Simulation summary

| Compound | Case | Theory | Remark | Energy of the final state relative to the neutral dangling bond alone, H2 in the gas and a hole at the valence edge of 4H-SiC [eV] |
|---|---|---|---|---|
| a C dangling bond (backed by three Si) near the interface of SiO2 on the polar faces of 4H-SiC | 0.8 Å into the 4H-SiC from interface 2, the C face, (000-1), of 4H-SiC against SiO2, total charge +1, reaction: among the atoms of C-H + H in a bond of the channel, a step that breaks C-H and Si-H and forms C-H and C-Si | HISS | one path at one site in one model; the products have a lower arrangement; the same calculation in HSE06 missed its lab check | -2.08 |
| C DB backed by three Si atoms near the 4H-SiC(0001)/Al2O3 interface | 0.9 Å into the 4H-SiC from interface 2, the C face, (000-1), of 4H-SiC against Al2O3, total charge +1, reaction: among the atoms of C-H + H in a bond of the channel, a step that breaks C-Si, C-H and Al-H and forms C-H and C-Al | DFT-HSE06 | one path at one site in one model; the products have a lower arrangement; this method missed its lab check | -1.59 |